According to rev-vdW-DF2//r2SCAN+rVV10, the etch step (*Si)2(*SiH)CH + HCl(g) → (*Si)(*SiH)CH2 + *SiCl (HCl breaking the C-Si back bond; C in place of the reacting Si atom) on Si(100)-(2×1), with one H on each dimer atom (1.18 nm² cell) (remark: not checked against measurements) has an E_ads of the reactant (negative if bound) of -0.24 eV and a product energy relative to the separated reactants of -0.30 eV.
At the HSE06-D3(BJ)//r2SCAN+rVV10 level, the reaction O-SiMe3* + Hf(NEtMe)4 → O-Hf(NEtMe)3* + SiMe3(NEtMe) (inhibitor's displacement; following O-H* + SiMe3(NMe2) → O-SiMe3* + HNMe2; the grafted Si is bonded to one O of the surface) on α-cristobalite SiO₂(101) with single silanols (one OH per surface Si) at 4.9 per nm² (surface supercell of 1.63 nm²) (remark: not checked against measurements) shows a reactant adsorption energy (negative if bound) of -1.19 eV and a reaction energy at the most stable site found, from separated reactants to separated products of -0.99 eV.
At the RPBE//r2SCAN+rVV10 level, the etch step (*GeH)(*Si)2SiF + HF(g) → (*GeH)(*Si)SiF2 + *SiH (HF breaking the Si-Si back bond) on dimerized Si₀.₅Ge₀.₅(100)-(2×1) with all dimer atoms singly capped by hydrogen (reactant geometry at Si: r(Si–F) = 1.62, r(Si–Si) = 2.35 and 2.36, r(Si–Ge) = 2.46 Å, scissile bond 2.36 Å, A_cell = 1.22 nm²) (remark: not checked against measurements; one random arrangement of the alloy) shows an E_ads of the reactant (negative if bound) of -0.06 eV and a product energy relative to the separated reactants of -0.47 eV.
According to RPBE//r2SCAN+rVV10, the ligand transfer F* + AlH(CH3)2 → H* + AlF(CH3)2, which hands H to a top Hf atom (originally bonded to 5 F and 1 O) on F-covered amorphous HfO₂ (6.7 F atoms/nm²) (cell area 1.19 nm²) (remark: not checked against measurements; one patch of a glass that a learned potential made; the surface is metastable, as it has a lower form) has a reactant adsorption energy before reaction (negative means binding) of -1.03 eV, a reaction energy from the separated reactants to the separated products of 0.25 eV, an E(adsorbed products) − E(separated reactants) of -0.44 eV and a product desorption energy of 0.69 eV.
At the HSE06-D3(BJ)//r2SCAN+rVV10 level, the reaction N-H* + SiH3(NSi2H6) → N-SiH3* + disilazane (first ligand exchange) on β-Si₃N₄(0001) bearing 6.0 NH₂ groups and 6.0 NH groups per nm² (surface supercell of 1.50 nm²) (remark: not checked against measurements) shows a reactant adsorption energy (negative if bound) of -0.60 eV, a reaction energy from separated reactants to separated products of -0.26 eV, a reaction energy excluding product desorption (separated reactants to adsorbed products) of -0.73 eV and a desorption energy of the gaseous product of 0.47 eV.
At the r2SCAN+rVV10 level, the reaction SiH3Cl(g) → SiH3* + Cl* (dissociative adsorption) at two neighbouring top atoms (bare C and bare C) on otherwise H-saturated 4H-SiC(000-1) (surface supercell of 0.98 nm²) (remark: not checked against measurements) shows a reactant adsorption energy (negative if bound) of -0.32 eV and a reaction energy from separated reactants to product of -2.76 eV.
According to r2SCAN+rVV10, the reaction Ge-H* + AlMe3 → Ge-AlMe2* + CH4 (ligand exchange on a hydrogen-ended surface) on Ge(100)-(2×1), with one H on each dimer atom (1.28 nm² cell) (remark: not checked against measurements) has a reactant adsorption energy (negative if bound) of -0.58 eV, a reaction energy from separated reactants to separated products of -0.94 eV, a reaction energy excluding product desorption (separated reactants to adsorbed products) of -1.17 eV and a desorption energy of the gaseous product of 0.23 eV.
According to RPBE//r2SCAN+rVV10, the reaction Si2H6(g) → Si2H5* + H* (dissociative adsorption; Si2H5 goes to the Sn atom and H to the Ge atom) at neighbouring atoms of two dimers in one row (bare Ge and bare Sn) on clean germanium (001) surface with a 2×1 reconstruction (surface supercell of 2.56 nm²) (remark: not checked against measurements) has a reactant adsorption energy (negative if bound) of 0.41 eV and a reaction energy from separated reactants to product of -0.21 eV.
At the r2SCAN+rVV10 level, the reaction Si2H6(g) → Si2H5* + H* (dissociative adsorption; Si2H5 goes to the P atom and H to the Si atom) at the two atoms of one dimer (bare Si and bare P) on clean silicon (001) surface with a 2×1 reconstruction (surface supercell of 2.36 nm²) (remark: not checked against measurements) shows a reactant adsorption energy (negative if bound) of -0.56 eV and a reaction energy from separated reactants to product of -1.62 eV.